TaV2PtN (P4/mmm) | r2SCAN | enthalpy of formation: -0.9 eV per atom
Cs2TcBr5F (I4mm) | r2SCAN+rVV10 | convex hull distance ΔE_hull: 35 meV/atom | cohesive energy E_c: 3.42 eV per atom | mass density: 4.45 g/cm³
YIrGa4 (Cmcm) | r2SCAN | V/N: 18 Å³/atom
Ag5Al7 (Pmm2) | r2SCAN | enthalpy of formation: 0.0 eV per atom